DFT results

Within r²SCAN+rVV10, tetragonal F39 K35 Pt1 (space group P4/m) is found to have an energy of formation of -2.9 eV/atom. Within DFT-r2SCAN, monoclinic As1 O4 Sc1 (space group P2/c) is found to have a net moment of 0.0 μB/atom. Within DFT-r2SCAN, orthorhombic Co1 Ni4 Sr1 (space group Cmmm) is found to have an energy of formation of 0.1 eV/atom. Within HSEsol, tetragonal Cd1 P1 Rb1 (space group I41md) is found to have a computed band gap of 0.2 eV. Within DFT-r2SCAN, cubic Ir2 Pb1 S4 (space group Fd-3m) (no spin) is found to have a density of 8.06 g/cm³ and a cohesive energy of 4.55 eV/atom. Within DFT-r2SCAN, Hf2Hg (space group I4/mmm) is found to have a net moment of 0.0 μB/atom. Within HSEsol, orthorhombic Ba1 Cu2 Se4 Ti1 (space group Ama2) is found to have a computed band gap of 2.0 eV. Within DFT-r2SCAN, rhombohedral Au3 I7 Mo3 Se7 (space group R3) is found to have a computed band gap of 2.0 eV. hexagonal Hf9 Re5 (space group P63/mmc) was studied in DFT-r2SCAN, where its net moment equals 0.0 μB/atom. Within HSE06+D3, Hf2BrCl5 (space group Amm2) is found to have a net moment of 0.0 μB/atom. Within DFT-r2SCAN, ScCuSn (space group F-43m) is found to have a shear modulus of 62 GPa and a Young's modulus of 152 GPa. orthorhombic Ba1 Nd2 Ni1 O5 (space group Immm) was studied in r²SCAN+rVV10, where its energy of formation equals -3.0 eV/atom. BaLaS2Cl (space group Pnma) was studied in DFT-HSE06, where its computed band gap equals 2.8 eV. monoclinic Mo1 Ni1 O5 P1 (space group C2/c) was studied in r²SCAN+U, where its computed least direct gap equals 2.94 eV. orthorhombic Ba1 Pt5 Sb3 (space group Cmcm) was studied in DFT-r2SCAN, where its energy of formation equals -0.6 eV/atom. orthorhombic Pt1 Rh1 Si1 Y1 (space group Cmcm) was studied in DFT-r2SCAN, where its energy of formation equals -1.3 eV/atom.